According to a dielectric-dependent hybrid with spin–orbit coupling, the β-Al0.25In0.25Ga1.5O3–β-(Al0.75In0.25)2O3 heterointerface on a (010) β-Al0.5Ga1.5O3 substrate (remark: this method failed a lab check: barrier for holes) has a VBO (β-Al0.25In0.25Ga1.5O3 relative to β-(Al0.75In0.25)2O3) of 0.294 eV.
According to r2SCAN with HSE06 band edges, an Os3Ti/amorphous Al2O3 gate stack (remark: a learned potential made the glass; doubtful) has a hole injection barrier of 3.82 eV.
According to r2SCAN+rVV10 with HSE06 band edges, Cmc21 Si2N2O(110) on Fd-3m C(100) has a VBO (Si2N2O relative to C) of -1.60 eV and a CBO (Si2N2O relative to C) of -0.254 eV.
According to r2SCAN+rVV10, the tetragonal Zr2Si(101)/hexagonal ZnO(10-10) interface (remark: this method failed a lab check: work of separation) has a W_sep of 2.41 J/m^2.
At the r2SCAN+rVV10 level, the monoclinic CuAl(10-1)/orthorhombic AlGaN2(010) [wurtzite (10-10)] interface (remark: this method failed a lab check: work of separation) shows a W_sep of 2.29 J/m^2.
According to r2SCAN+rVV10, the cubic NaBr(100)/cubic BaSnO3(100) interface has a W_sep of 1.15 J/m^2, a minimum interfacial distance of 2.66 Å and an interface dipole potential of 0.666 eV.
According to r2SCAN+rVV10, the α-Ga(001)/hexagonal BN(0001) interface has a minimum interfacial distance of 3.35 Å and an interface dipole potential of 0.546 eV.
At the r2SCAN+rVV10 with HSE06 band edges level, Pd(001) on Y2SiO5(−111) (X2 oxyorthosilicate structure) shows an electron injection barrier of 3.39 eV.
According to r2SCAN with HSE06 band edges, the VGe2/Si(100) contact has an electron injection barrier of 0.505 eV and a hole injection barrier of 0.614 eV.
At the r2SCAN+rVV10 level, the cubic SrTiO3(110)/cubic LaAlO3(110) interface shows a W_sep of 3.50 J/m^2, a minimum interfacial distance of 1.88 Å and an interface dipole potential of 0.161 eV.
At the r2SCAN+rVV10 with HSE06 band edges level, a bcc Li(100) contact on cubic CaO(100), lattice match 2 (remark: this method failed a lab check: a barrier's change between two metals on one substrate) shows an electron injection barrier of 1.20 eV and a hole injection barrier of 4.11 eV.
At the r2SCAN+rVV10 level, the trigonal MgI2(0001)/α-Zn2SiO4(11-20) interface shows a W_sep of 0.208 J/m^2, a minimum interfacial distance of 2.98 Å and an interface dipole potential of -0.416 eV.
According to r2SCAN+rVV10, hexagonal intermetallic YCuSn (space group P6_3mc, no. 186) has an incompressibility of 87 GPa.
At the r2SCAN+rVV10 level, the fcc Pt(110)/monoclinic Ga2O3(100) interface shows a minimum interfacial distance of 2.27 Å and an interface dipole potential of 0.738 eV.
At the r2SCAN+rVV10 level, the cubic FeNi3(110)/cubic BeS(110) interface shows a minimum interfacial distance of 2.18 Å and an interface dipole potential of -0.235 eV.
At the r2SCAN+rVV10 level, the B1 KI(110)/orthorhombic ScAlO3(100) interface shows a W_sep of 0.869 J/m^2, a minimum interfacial distance of 2.68 Å and an interface dipole potential of -0.879 eV.
At the r2SCAN+rVV10 level, the hexagonal Ru(0001)/cubic MgAu(110) interface, lattice match 2 shows a W_sep of 3.05 J/m^2, a minimum interfacial distance of 2.63 Å and a Φ(Ru) − Φ(MgAu) of 0.964 eV.
At the r²SCAN level, the NiGe/Si(110) contact shows an interfacial energy of 0.650 J/m^2.
According to r2SCAN+rVV10 with HSE06 band edges, a CsCl-type NdZn(110) contact on cubic CdF2(110) (remark: this method failed a lab check: a barrier's change between two metals on one substrate; 4f levels left out) has an electron injection barrier of 0.285 eV and a hole injection barrier of 4.94 eV.
According to r²SCAN, VW5B3 (space group Cm) has an incompressibility of 330 GPa.
At the r2SCAN+rVV10 level, the cubic LiI(100)/proustite Ag3AsS3(11-20) interface shows a W_sep of 0.347 J/m^2, a minimum interfacial distance of 2.48 Å and an interface dipole potential of -0.283 eV.
According to r2SCAN+rVV10 with HSE06 band edges, the cubic SrS(100)/trigonal Hf2N2S(0001) interface has a VBO (SrS relative to Hf2N2S) of -1.04 eV and a CBO (SrS relative to Hf2N2S) of 0.630 eV.
At the r2SCAN+rVV10 with HSE06 band edges level, Fm-3m MgS(100) on P63/mmc MnTe(10-12) shows a VBO (MgS relative to MnTe) of -2.22 eV and a CBO (MgS relative to MnTe) of 0.554 eV.
At the r2SCAN+rVV10 level, the rhombohedral RbLuS2(10-14)/tetragonal BaTiO3(110) interface, lattice match 3 shows a W_sep of 1.03 J/m^2, a minimum interfacial distance of 2.13 Å and an interface dipole potential of 0.362 eV.